DFT results

HSE06 gives Sn on Y's site in cubic Y2O3 in Ia-3 (on the Y site with 6 O neighbours at a mean 2.28 Å, net spin 1 μB at charge 0 and 0 μB at charge -1) (remark: one charge is never the lowest (negative U); such values missed their lab check) a lattice relaxation energy in charge state 0, starting from the relaxed structure of charge state -1 of 1.39 eV, a Huang–Rhys factor in charge state 0, starting from the geometry of charge state -1 of 36, an effective phonon energy at charge 0, 0/-1 configuration coordinate of 34 meV, a lattice relaxation energy in charge state -1, starting from the relaxed structure of charge state 0 of 1.37 eV, a Huang–Rhys factor in charge state -1, starting from the geometry of charge state 0 of 36 and an effective phonon energy at charge -1, 0/-1 configuration coordinate of 33 meV. HSE06 gives the point defect Sc_Hf in zircon-type hafnium orthosilicate (charge +1, spin 1, about C1 symmetry, nucleus: O with 1 Si at 1.67 Å, 1 Hf at 2.15 Å and 1 Sc at 2.77 Å, 2.87 Å from the atom with the most spin) (remark: a lower, rearranged state exists) an oxygen-17 hyperfine interaction tensor eigenvalue closest to zero of 23.9 MHz, a ¹⁷O HFC principal value Aii (second largest in magnitude) of 25.9 MHz, a largest-magnitude principal value of the ¹⁷O hyperfine tensor of -128 MHz and a core-polarization contribution to the ¹⁷O isotropic hyperfine coupling constant of 43.3 MHz. PBEsol on r²SCAN geometries gives the point defect Rh_i in hafnium mononitride in Fm-3m (remark: not checked against measurements; it pushes an atom of N off its site) a dissolution energy of Rh, referenced to bulk Rh of 8.57 eV. r²SCAN+rVV10 predicts that polar o-phase (Pca21) ZrO2 containing uncompensated O vacancies at a site concentration of 3.12% (coherent with the polar phase's (001) plane at +2% biaxial strain, in its own energetically preferred orientation, Zr32O62 simulation cell) has a mean Zr charge state from Bader partitioning, positive for electron loss of 2.61 e and a mean O charge state from Bader partitioning, positive for electron loss of -1.35 e. PBEsol gives the band of the bend of OH bonded to two Hf and Mo (the lower in wavenumber of 2 such; one mode per cell) at the reacting site after the step O-H* + MoO2Cl2 → O-MoO2Cl* + HCl on hydroxylated m-HfO2(001) with 7.6 bridging OH/nm² (1.1 nm² surface cell) (remark: not checked against measurements; the product may have lower forms; less sure, as it couples to atoms that were held; rough, from few k-points) an IIR per cell (in-plane, x + y) of 360 km/mol. ωB97X-D3(BJ) predicts that SiH(CH3)3 + H2 → SiH2(CH3)2 + CH4 (gas-phase protonolysis) has a length of the newly formed Si–H bond in the first product of 1.49 angstrom, a Mayer bond order of the new Si-H bond in the first product of 0.95, a Hirshfeld partial charge on the Si atom of the first product of 0.34 e, a new H–C bond length in the second product of 1.10 angstrom and a Mayer bond order of the new H-C bond in the second product of 1.00. harmonic transition-state theory on rev-vdW-DF2 gives the reaction Ru(CH3C(CH)CHC(CH2)CH3)* → Ru* + CH3C(CH)CHC(CH2)CH3* on Ru(10-15) precovered with 13.3 O per nm² (supercell area of 1.35 nm²) (remark: this method missed its lab check on clean surfaces' barriers; the layer rearranges into a higher form than its reference, and a lower one may exist; the search may have missed a lower arrangement of the layer) a log10 k_fwd (s⁻¹) at 200 °C of -39.2, a log10 k_fwd (s⁻¹) at 300 °C of -30.1, a log10 k_fwd (s⁻¹) at 400 °C of -23.6 and a 300 °C reverse rate constant per site at unit coverages, log10(k/s⁻¹) of -24.2. HSE06 predicts that the (Sc_Mg + Ti_Mg) complex in magnesia in Fm-3m (charge +1, spin 1, about C2v symmetry, nucleus: Ti with 6 O at 2.13 to 2.16 Å, part of the defect and with the most spin) (remark: transition-metal guests' couplings missed their lab check; much of the isotropic part may be the PAW potential's error; the orbital term is left out, and may be large) has a ⁴⁷Ti hyperfine matrix eigenvalue with the smallest absolute value of 24.1 MHz, an intermediate-magnitude principal value of the ⁴⁷Ti hyperfine tensor of 41.0 MHz, a largest-magnitude principal value of the ⁴⁷Ti hyperfine tensor of 42.4 MHz and a core correction A1c to the isotropic ⁴⁷Ti HFCC of 47.1 MHz. r²SCAN+rVV10 predicts that Sc:Hf0.5Zr0.5O2 in the antipolar Pbca phase, 12.5 cation% Sc, with compensating V_O on 3.12% of O sites (in-plane cell vectors of the polar phase's (111) plane scaled by 0% biaxial strain, own orientation of lowest energy, one special quasi-random Hf14Zr14Sc4O62 cell) has a cell volume divided by the number of cation sites of 33.29 Å^3 and a (σxx + σyy)/2 with z along the plane normal, tensile positive of 0.3 GPa. rev-vdW-DF2//r²SCAN+rVV10 predicts that dicobalt hexacarbonyl tert-butylacetylene adsorbed on bare Si0.5Ge0.5(100), with buckled dimers (p(2×2)) (adsorbed without dissociation, 0.41/nm²) (remark: the same calculation in r2SCAN+rVV10 missed its lab check; partly dissociated, with a bond stretched by over 18%; one random arrangement of the alloy) has an electronic adsorption energy ΔE_ads, exothermic negative of -2.29 eV. r2SCAN predicts that an O atom (bonded to 4 Zn; to 5 Zn without the defect; 3.14 Å from the defect) at interstitial H (charge +1; as a hydroxyl; nearest metals Zn at 2.3 Å, Zn at 2.3 Å, Zn at 2.4 Å, Zn at 2.6 Å and Zn at 2.9 Å) in amorphous Ga-Zn mixed oxide with a molar Ga-to-Zn ratio of 1:5 (remark: such values missed their lab check; a learned potential made the glass) has a ¹⁷O QCC (C_Q) of -2.78 MHz and an EFG asymmetry parameter η of 0.67. RPBE//r²SCAN+rVV10 predicts that the etch step *PH2 + *PH → *P + PH3(g) (PH3 forming from PH2 and a neighbouring PH; once the site has reacted with 3 HF) on InP (110) surface, no adsorbates (1.47 nm² supercell) (remark: not checked against measurements; a higher saddle may lie on the way; the initial surface may have a lower form; the reference surface relaxed to a lower form; the saddle covers only a later part of the step) has an activation energy of 0.72 eV. r²SCAN molecular dynamics gives the recoil ejection of H from the surface of H-terminated Si(100)-(2×1) (one H per dimer atom) after addition of 1.7 HF per nm² (1.18 nm² slab at 0 K, outermost H with 1 bond to substrate Si, launched at 3.699 eV along the outward normal, single run) a potential energy gain after 2.14 fs of 1.13 eV, a potential energy gain after 4.97 fs of 2.51 eV, a potential energy gain after 9.26 fs of 3.13 eV and a potential energy gain after 15.42 fs of 3.38 eV. harmonic transition-state theory on optB88-vdW//rev-vdW-DF2 gives breakdown of CHCHCCHCHCHCCH already adsorbed on rhodium (100) into CHCCHCHCHCCH* and CH* (remark: the same calculation in rev-vdW-DF2 missed its lab check on barriers) a log10 k_fwd (s⁻¹) at 200 °C of 0.7, a log10 k_fwd (s⁻¹) at 300 °C of 3.0, a log10 k_fwd (s⁻¹) at 400 °C of 4.6 and a 300 °C reverse rate constant per site at unit coverages, log10(k/s⁻¹) of -2.1. DD-RSH-CAM predicts that Li on Zn's site in Zn2SnO4 in P4122 (on the 4a site with 6 O neighbours at a mean 2.12 Å) (remark: the carriers may be the host's own; a charge may not be stable; the host's gap may be too wide; this method missed its lab check) has a (0/+1) CTL above the VBM of 1.55 eV and a (0/+1) CTL below the CBM of 3.23 eV. BEEF-vdW on rescaled rev-vdW-DF2 geometries predicts that As in place of one Ta atom 3.7 Å below the N-terminated ε-TaN(10-11) surface (remark: the same calculation in rev-vdW-DF2 missed its lab check on pure metals; metastable, as a structure with a displaced host atom lies lower) has a substitutional impurity formation energy (μ_As set by gaseous AsH3 minus 3/2 H2, μ_Ta by bulk solid Ta) of 4.88 eV. PBEsol gives the band of the Si-O stretch of OH bonded to Hf and Si (one mode per cell) at the reacting site after the step Ta-O-H* + HfCl4 → Ta-O-HfCl3* + HCl (earlier: TaCl5 binds at O-H and loses Cl as HCl, then H2O replaces the grafted group's Cl with OH, releasing HCl (four times)) on SiO2(101) (α-cristobalite, 4.9 single silanols/nm²) (1.6 nm² surface cell) (remark: the product may have lower forms) a mean length of the bonds involved in the stretch of 1.667 angstrom. RPBE + defect scattering theory gives the (H_i + V_Al) complex in copper dialuminide in I4/mcm (remark: not checked against measurements) a Δρ0,avg/c in the dilute limit of 7.38 μΩ cm per at.%. rev-vdW-DF2 predicts that an ordered monolayer of the carboxylic acid C7H6O2 (R-COOH → RCOO* + H*, R = phenyl, H* on a surface anion) on clean (10-10) facet of GaN (3.04 molecules/nm², 1 per cell) (remark: this kind of calculation missed its lab check; such changes were mostly too negative) has a work function change upon coating (vacuum level shift, no band bending) of -1.42 eV. HSE06 predicts that Mn on Ti's site in tetragonal SrTiO3 in I4/mcm (net spin 4 μB at charge -1 and 5 μB at charge -2) (remark: depends on the cell's size; may include a distortion of the host itself) has a (-2/-1) CTL above the VBM of 2.72 eV and a (-2/-1) CTL below the CBM of 0.63 eV. r2SCAN gives platinum dialuminide in Fm-3m (fluorite phase, (110)[1-10] shear deformation with the remaining strain components free to relax) a lowest Christoffel eigenvalue ρv² over all propagation directions at 10.5% shear strain of 12.3 GPa. ωB97X-D3(BJ) gives the gas-phase protolysis RhF5I + HI → RhF4I2 + HF (remark: spin-contaminated; a ground state's spin is unsure) a length of the first reactant's rhodium–fluorine bond undergoing reaction of 1.82 angstrom, a Mayer bond order in reactant 1 of the Rh–F bond involved in the reaction of 0.87 and a Hirshfeld charge q_Rh in reactant 1 of 0.81 e. r2SCAN gives an O vacancy with extra F near the Si(001)/SiO2 interface, model 3 (1.8 Å into the a-SiO2 from interface 1) (remark: one site in one model; not checked against measurements) a binding energy of F relative to an interstitial F 5.2 Å into the amorphous SiO2, EF at the valence-band maximum of Si (positive = bound) of 2.10 eV and a fluorine binding energy relative to the interstitial 5.2 Å inside amorphous SiO2, with the Fermi level at the middle of the Si band gap (positive if bound) of 1.34 eV. optB88-vdW on rev-vdW-DF2 geometries gives an ordered monolayer of the thiol C4H10S (R-SH → RS* + ½ H2, R = butyl) on bare Re(0001) (3.81 molecules per nm², 1 per cell) (remark: not checked against measurements) a monolayer formation energy per molecule from the uncoated substrate and the vapor (negative values favorable) of -2.26 eV. r²SCAN+rVV10 gives a rearranged form of bare C54-TiSi2(001), after adsorbing 5.1 S per nm² (1.57 nm² cell) (remark: a rebuilt layer, which a real surface needn't reach) a mean q_Bader(S) for added S bonded to 2 Si and 2 Ti of -1.31 e, an average S–Ti bond distance of added S atoms bonded to 2 Si and 2 Ti of 2.833 angstrom and a mean S–Si distance for added S bonded to 2 Si and 2 Ti of 2.260 angstrom. r²SCAN+rVV10 gives a neutral Y atom on Ga's site in bare GaN(0001)-2×2 surface with Ga adatoms (1.05 nm² supercell) (remark: includes a rearrangement of the surface) a Bader charge of the Y atom (in the top atomic layer (a site that bears an adatom)) of 1.94 e, a Bader charge of the Y atom (in the top atomic layer (a threefold site)) of 2.01 e, a Bader charge of Y in the second subsurface layer of 2.00 e and an atoms-in-molecules charge of Y, fifth atomic layer of 2.00 e. r2SCAN gives Ar migration by the interstitial mechanism in Pt in Fm-3m (at rest Ar takes a site of Pt and pushes that atom out, at the highest saddle for diffusion in three dimensions, Ar next to 4 Pt) (remark: run without spin, though r2SCAN would give the crystal moments; rough, from a coarse k-mesh) a relaxation volume of 31.5 Å^3. HSE06 (partly with r²SCAN force constants) + T-matrix and Boltzmann transport predicts that the point defect B_Ga in corundum-type gallia (q = +4, B relaxed off-site, no electron–phonon scattering, defect density 1e20 cm⁻³, isotropic average) (remark: the same calculation in r2SCAN missed its lab check on dopants that give free carriers; rough, as an atom is too loosely held to be harmonic) has a lattice thermal conductivity at room temperature with defect scattering from the mass difference only of 14.3 W m⁻¹ K⁻¹. PBEsol ΔSCF on r²SCAN+rVV10 geometries gives a surface Ta atom (bonded to H and 10 Ta; level with the adsorbate-free surface's top heavy atom; one of 5 alike) beside reacted Si2H6 (split into H2Si2 (on Ta) and 4 × H (on Ta)) on bare Ta(110) (coverage 0.81 per nm²) (remark: its lab check passed, but had no case like this; other products may be lower) a Ta 4f7/2 binding energy (referenced to the Fermi level, calibrated to one measured line) of 21.87 eV and a ΔBE(Ta 4f7/2) vs. the substrate peak of 0.30 eV. r2SCAN predicts that the (Si_As + H_i) complex in c-boron monoarsenide (charge 0, Cs symmetry, local vibrational mode: the 3rd highest of 9) has a harmonic frequency of 800 cm⁻¹, a harmonic frequency calculated in the 64-atom host supercell with one k-point of 793 cm⁻¹ and a harmonic frequency with the defect's ²⁸Si replaced by ³⁰Si of 795 cm⁻¹. TASK on r²SCAN+rVV10 geometries gives HfS2 (P-3m1) with Cl on 1.04% of the S sites (3.1×10²⁰ cm⁻³) (bulk layered crystal, periodic array of neutral dopants, at the undoped r2SCAN+rVV10 lattice, no spin-orbit coupling) (remark: the same calculation in HSE06 missed its lab check) a calculated band gap change of the undoped host at the same electron concentration in a jellium background of 0.001 eV, an electron optical effective mass (undoped host, same electron concentration, jellium background) of 0.679 m_e and a bare free-carrier plasmon energy of the impurity-free host with the same number of added electrons in jellium of 0.794 eV. HSE06 predicts that interstitial indium near the interface between amorphous Al2O3 and the underlying amorphous InGa3Zn2O8 (2.8 Å into the amorphous InGa3Zn2O8 from interface 1, bonded to 6 O at charge +3, bonded to 1 Ga + 3 O at charge +1) (remark: one site in one model) has an integrated spin density in charge state +1 of 0.00 μ_B, a nearest-neighbour distance of the In atom (In–O), q = +1 of 2.218 angstrom and a net atomic charge on the In atom from IAO population analysis, charge state +1 of 0.64 e.